DFT results

A neutral O vacancy (4-fold site) in SrAlVO5 in C2/c (32-atom cell) was studied in DFT-r2SCAN, where its largest displacement of a host atom equals 0.444 Å.

Within PET-OMat-S+D3(BJ) (machine-learned potential), ordered Cu2Hf0.5Zr0.5Se3 in Pm, No. 6 is found to have a formation energy per atom of -0.67 eV atom⁻¹.